Calculated properties

Compound & Symmetry & Case & Method & Remark & Result \\
\hline
platinum dialuminide & Fm-3m, No. 225 & interstitial Br atom, most stable configuration, Br on the site of a displaced Pt atom, 8 Al and 1 Pt neighboring Br, host Pt left off lattice positions & r2SCAN meta-GGA & - & vibrational energy ħω of Br in the fixed host (lowest of three modes) 11 meV; vibrational energy ħω of Br in the fixed host (middle of three modes) 11 meV; vibrational energy ħω of Br in the fixed host (highest of three modes) 16 meV \\
W & Pm-3n & Sc migration by the vacancy mechanism, on W's site, paired with a vacancy of W & RPBE on r²SCAN geometries & the same calculation in r2SCAN missed its lab check on differences between solutes & activation energy of diffusion with equilibrium vacancies 6.22 eV; activation energy of diffusion at a fixed vacancy concentration 2.75 eV \\
a-In–Ga–Zn–O with cation ratio In:Ga:Zn = 1:1:2 & - & O atom (bonded to 3 In and 1 Zn; 2.89 Å from the defect) at interstitial H (charge -1; as a hydroxyl; nearest metals Zn at 2.4 Å, In at 2.6 Å, In at 2.7 Å, Ga at 2.9 Å and Zn at 2.9 Å) & LAK on r²SCAN geometries & such values missed their lab check; a learned potential made the glass; it may ionize in a larger cell; metals trap two of the electrons, and in HSE06 such forms are almost never as stable as charge +1; includes a lasting rearrangement of the glass & quadrupole coupling C_Q of ¹⁷O -1.97 MHz \\
α-cristobalite SiO$_{2}$(101) surface with 4.9 single silanol groups per nm² & - & band of the symmetric Si-Cl stretch of Cl bonded to Si (one mode per cell) at the reacting site after the step O-SiMe3* + SiCl4 → O-SiCl3* + SiMe3Cl (earlier: SiMe3(NMe2) binds at O-H and loses NMe2 as HNMe2), lateral cell size 1.6 nm² & DFT (PBEsol) & not checked against measurements; the product may have lower forms; less sure, as it couples to atoms that were held; rough, from few k-points & infrared intensity (per cell, summed over both in-plane directions) 1.4 km/mol \\
cobalt metal & Fm-3m, No. 225 & suspended 1 nm diameter [100]-oriented nanowire, 26-atom repeat unit & DFT (PBEsol) & - & mean change in bond length on relaxing from the ideal cut -1.6 %; largest distance between nuclei across the wire 9.0 Å \\
reaction Rh(C2H4)2(Cp)* → Rh(C2H4)2* + (Cp)* on Rh(111) precovered with 1.9 (Cp) per nm² & - & simulation cell of 1.57 nm² in the surface plane & harmonic transition-state theory on optB88-vdW//rev-vdW-DF2 & the same calculation in rev-vdW-DF2 missed its lab check on clean surfaces' barriers; any barrier to entering the layer is left out; only an estimate, as no saddle converged; may be too fast, as any rise to the separated fragments isn't counted & log10 of the reaction probability per collision from the gas (300 °C, if the layer doesn't block it) -2.0 \\
the gas-phase ligand exchange RuCl2(CO)3 + Zn(C2H5)2 → Ru(C2H5)Cl(CO)3 + Zn(C2H5)Cl & - & - & CCSD(T)//ωB97X-D3(BJ) & not checked against measurements & reaction enthalpy at 298 K -123.4 kJ/mol \\
diffusion of the interstitial B along the Σ9 (221)[1-10] symmetric tilt grain boundary in CsCl-type RuAl & - & - & DFT (PBEsol) & not checked against measurements; some host atoms leave their sites in the lowest form & segregation energy from the same defect in bulk RuAl (negative if bound) -1.76 eV \\
gaseous RuBrCl3 & - & - & ωB97M-V//ωB97X-D3(BJ) & a ground state's spin is unsure & energy of the triplet relative to the singlet 29.0 kJ/mol; energy of the quintet relative to the singlet 26.2 kJ/mol \\
the gas-phase dissociative ionization e⁻ + W(CO)5(PMe3) → W(CO)4(PMe3) + CO⁺ + 2 e⁻ & - & - & PBE0-D3(BJ)//ωB97X-D3(BJ) & not checked against measurements & thermochemical threshold energy at 0 K 16.09 eV \\
the gas-phase protolysis SiH2(CH3)(N(CH3)2) + H2 → SiH3N(CH3)2 + CH4 & - & - & transition-state theory with Eckart tunneling on PW6B95-D3(BJ)//ωB97X-D3(BJ) & the same calculation in ωB97M-V missed its lab check on rates & log10 of the rate constant in cm³ molecule⁻¹ s⁻¹ (100 °C, high-pressure limit) -48.8; log10 of the rate constant in cm³ molecule⁻¹ s⁻¹ (200 °C, high-pressure limit) -41.3; log10 of the rate constant in cm³ molecule⁻¹ s⁻¹ (300 °C, high-pressure limit) -36.3; log10 of the rate constant in cm³ molecule⁻¹ s⁻¹ (400 °C, high-pressure limit) -32.8 \\
near-interface C_O plus H in an a-HfO$_{2}$/a-InGaZnO$_{4}$ stack & - & 3.1 Å into the a-InGaZnO$_{4}$ from interface 1 & HSE06 hybrid DFT & one site in one model; one charge is only metastable; the passivant doesn't stay bonded at the defect; includes a wider rearrangement of the stack; its depth differs with its charge; this method missed its lab check & transition level above valence band of amorphous InGaZnO4 (+3/+2) 4.44 eV \\
m-HfO$_{2}$(-111) fluorinated to 18.3 F atoms/nm² & - & recoil ejection of HfF from the surface, collective outward surface-normal recoil of 22.28 eV on HfF with its co-shared ligands, 3 Hf-O, 3 Hf-F and 1 F-Hf substrate bonds, Hf 2.23 Å below the highest atom, 1.31 nm² cell, 0 K, one trajectory, ejecta = kicked atoms and ligands that came along, less those that separated & r²SCAN molecular dynamics & - & force pulling the departing fragment back (at 12.83 fs) 5.56 eV/Å; force pulling the departing fragment back (at 23.14 fs) 4.93 eV/Å; force pulling the departing fragment back (at 36.39 fs) 4.28 eV/Å; force pulling the departing fragment back (at 50.23 fs) 4.89 eV/Å; force pulling the departing fragment back (at 65.19 fs) 6.70 eV/Å; force pulling the departing fragment back (at 82.41 fs) 6.36 eV/Å \\
amorphous oxide of In and Ga in the atomic ratio 3:1 & - & Ga atom (neighbours O at 1.82, 1.83, 1.83 and 1.94 Å; nearest metal In at 3.06 Å; 3.17 Å from the defect) at interstitial H (charge +1; as a hydroxyl; nearest metals Ga at 2.5 Å, In at 2.5 Å, Ga at 2.7 Å, In at 2.7 Å and Ga at 3.0 Å) & LAK ΔSCF on r²SCAN geometries & not checked against measurements; a learned potential made the glass; includes a lasting rearrangement of the glass; without the cell's charged background, about 0.2 eV higher per unit of positive charge & core-level Ga 2p binding-energy shift (relative to its element's mean in the defect-free film) 0.09 eV \\
the reaction Zr(N(CH3)2)* + H* → Zr* + HN(CH3)2* on Al-terminated D023-ZrAl3(110) & - & - & rev-vdW-DF2 & this method puts whole depositions too far uphill & reaction energy (each species adsorbed separately) 0.62 eV \\
vacancy of Mo beside O on Te's site in free-standing monolayer 2H-MoTe2 & - & - & r²SCAN+rVV10 & a lower bound, as the guest's own compounds aren't counted; not checked against measurements & formation energy when neutral (Mo-rich, with O from O2 gas) 1.38 eV; formation energy when neutral (Te-rich, with O from O2 gas) 1.05 eV \\
amorphous Ga-Zn oxide (Ga:Zn = 5:1) & - & O atom (bonded to 3 Ga; 2.97 Å from the defect) at an O vacancy (charge +2; the missing O was bonded to 3 Ga; nearest metals Ga at 2.3 Å, Ga at 2.3 Å, Ga at 2.9 Å, Ga at 3.0 Å and Zn at 3.3 Å) & HSE06 on r²SCAN geometries & such values missed their lab check; a learned potential made the glass; includes a lasting rearrangement of the glass; the sign means little, as η is near 1 & quadrupole coupling C_Q of ¹⁷O -4.57 MHz \\
a-In–Ga–Zn–O with cation ratio In:Ga:Zn = 10:1:1 & - & Zn atom (bonded to 4 O; 3.70 Å from the defect) at an O vacancy holding two H (charge 0; as two H on metals; the missing O was bonded to 2 In and 1 Ga; nearest metals In at 1.8 Å, In at 2.1 Å, Ga at 2.9 Å, In at 3.2 Å and In at 3.5 Å) & r2SCAN meta-GGA & such values missed their lab check; a learned potential made the glass & quadrupole coupling C_Q of ⁶⁷Zn 17.3 MHz; field-gradient asymmetry η 0.32 \\
elemental silicon-I & - & Bi–vacancy pair, charge -1, spin 1, about C3v symmetry, nucleus: Bi with 3 Si at 2.71 Å, part of the defect, 3.27 Å from the atom with the most spin & HSE06 hybrid DFT & - & net spin on the atom (in its Voronoi cell) 0.007 electrons; net s spin on the atom (in its PAW sphere) -0.002 electrons; net p spin on the atom (in its PAW sphere) -0.031 electrons; net d spin on the atom (in its PAW sphere) 0.018 electrons \\
amorphous In-Ga oxide (In:Ga = 1:2) & - & Ga atom (bonded to 5 O; 2.62 Å from the defect) at an O vacancy (charge +2; the missing O was bonded to 1 In and 2 Ga; nearest metals Ga at 2.1 Å, In at 2.1 Å, Ga at 2.2 Å, Ga at 2.6 Å and Ga at 3.4 Å) & LAK on r²SCAN geometries & such values missed their lab check; a learned potential made the glass; the sign means little, as η is near 1 & quadrupole coupling C_Q of ⁷¹Ga -5.9 MHz \\
Ru(0001), with a quarter layer of O in hcp hollows (2×2) & - & N atom (bonded to C and Mo, and to 2 Ru of the surface) of intact adsorbed Mo(NtBu)2(NMe2)2, coverage 0.57 per nm² & RPBE ΔSCF on r²SCAN+rVV10 geometries & its lab check passed, but had no case like this & core-level N 1s binding energy (from the Fermi level, calibrated to one measured line) 397.51 eV \\
c-boron monoarsenide & - & substitutional Bi impurity at the B site, growth conditions chosen to minimise the dopant's formation energy, chemical potentials of -0.05 eV (Bi) and -0.24 eV (B) referenced to the elements & r²SCAN with HSE06 band edges & not converged with the cell's size; not checked against measurements & formation energy with Fermi level at valence band top (charge +2) 4.69 eV; formation energy with Fermi level at valence band top (charge +1) 5.29 eV; formation energy with Fermi level at valence band top (charge 0) 6.42 eV; formation energy with Fermi level in mid gap 6.21 eV \\
adsorption structure of WCl$_{5}$ on bare, non-hydroxylated β-Ga$_{2}$O$_{3}$(010) & - & adsorbed without dissociation, 0.73/nm² & r²SCAN+rVV10 & the surface is metastable, as it has a lower form; at best metastable, as a reacted form is lower in r2SCAN+rVV10; a bond of the surface opens & net Bader charge on the adsorbate -0.14 e; vacuum level shift on adsorption -0.06 eV; magnitude of the adsorbate's Hirshfeld spin moment 1.00 μB \\
single Sc atom on freestanding 1T-PtS$_{2}$ monolayer with one S vacancy in the top S layer & - & - & r²SCAN+rVV10 & this method missed its lab check & energy relative to the free atom (at the transition state for passing through) -4.28 eV; energy relative to bulk Sc (at the transition state for passing through) -0.08 eV; energy relative to an adatom on the pristine sheet (at the transition state for passing through) 0.32 eV \\
adsorbed SiI on Co/Si-terminated CoSi$_{2}$(110) & - & - & rev-vdW-DF2 & - & shortest bond from adsorbate Si to surface Co 2.54 Å; shortest bond from adsorbate Si to surface Si 2.60 Å; Si-I bond length within the adsorbate 2.48 Å \\
amorphous In-Ga-Zn oxide (In:Ga:Zn = 2:1:1) & - & O atom (bonded to 3 Ga; 3.37 Å from the defect) at an O vacancy with one H 2.9 Å away (charge -1; as H on metal; the missing O was bonded to 2 In, 1 Ga and 1 Zn; the metals nearest to the vacant site are Ga at 1.6 Å, In at 1.9 Å, Zn at 2.3 Å, In at 2.3 Å and Zn at 3.0 Å) & r2SCAN meta-GGA & not checked against measurements; a learned potential made the glass; it may ionize in a larger cell; metals trap two of the electrons, and in HSE06 such forms are almost never as stable as charge +1; without the cell's charged background, about 0.2 eV higher per unit of positive charge; with the core hole its sign may differ & initial-state O 1s binding-energy shift (relative to its element's mean in the defect-free film) 0.01 eV; initial-state O 1s binding-energy shift (relative to the same atom without the defect) -0.11 eV \\
reaction Hf(N(CH3)2)4* → Hf(N(CH3)2)3* + N(CH3)2* on Si-terminated HfSi(210) (axes b < c < a) & - & - & harmonic transition-state theory on rev-vdW-DF2 & this method missed its lab check on barriers & log10 of the forward rate constant in s⁻¹ (200 °C) 8.5; log10 of the forward rate constant in s⁻¹ (300 °C) 9.3; log10 of the forward rate constant in s⁻¹ (400 °C) 9.8; log10 of the backward rate constant in s⁻¹ (300 °C, per site at unit coverages) 2.4; log10 of the reaction probability per collision from the gas (300 °C) 0.0 \\
aqueous-phase complexation reaction Ru(OH)$_{4}$(H$_{2}$O)$_{2}$ + C$_{5}$H$_{8}$O$_{2}$ ⇌ Ru(C$_{5}$H$_{7}$O$_{2}$)(OH)$_{3}$(H$_{2}$O) + 2 H$_{2}$O & - & ligand, in any protonation state: acetylacetonate & LC-ωPBE-D3(BJ)/SMD//B3LYP-D4 with no outer waters & not checked against measurements, and ωB97M-V/SMD's mean absolute error on binding constants is 9.3 log units & log10 of the equilibrium constant at 25 °C 7.2 \\
reaction SiI$_{3}$N(C(CH$_{3}$)(NCH$_{3}$))(CH$_{3}$)* → Me-amd* + SiI$_{3}$* on Ni/Si-terminated NiSi(010) (axes b < a < c) & - & Me-amd: N,N'-dimethylacetamidinate & optB88-vdW//rev-vdW-DF2 & the same calculation in rev-vdW-DF2 missed its lab check; the path may rise further; only an estimate, as no saddle converged; further bonds break past the saddle & energy of the transition state relative to the gas-phase reactant -1.61 eV \\
Si dangling bond (backed by three C) with Sb in place of the Si near the interface of nitrided SiO2 on the polar faces of 4H-SiC & - & 0.7 Å into 4H-SiC from interface 1, Si face (0001) of 4H-SiC against nitrided SiO$_{2}$ & HISS & one site in one model; shallow levels aren't counted & stable charge with the Fermi level at the VBM of 4H-SiC 1 e; stable charge with the Fermi level at the CBM of 4H-SiC 0.00 e \\
aluminium nitride & P6$_{3}$mc, No. 186 & wurtzite, uniaxial compression along [2-1-10], all other stress components relaxed & r2SCAN meta-GGA & past the first instability in r2SCAN & true compressive stress (at 14% compressive strain) 72.8 GPa \\
Ge-substituted AlP (F-43m, 3.12% Ge occupancy on the P site, 7.6×10²⁰ cm⁻³) & - & neutral dopants in a periodic supercell, lattice constants fixed at the undoped r2SCAN values, -43m site symmetry, without SOC & TASK on r²SCAN geometries & not checked against measurements; another form is close in energy, and other methods may prefer it; its carriers are neither clearly free nor bound; the valence band edge is ill-defined & computed mean energy of the majority-spin impurity band in the gap (above the valence band edge) 0.14 eV; computed bottom of the majority-spin impurity band in the gap (above the valence band edge) -0.01 eV; computed top of the majority-spin impurity band in the gap (above the valence band edge) 0.27 eV; filling of the majority-spin impurity band in the gap 100 %; share on Ge of the majority-spin impurity band in the gap 27 %; share on Ge's neighbors of the majority-spin impurity band in the gap 12 % \\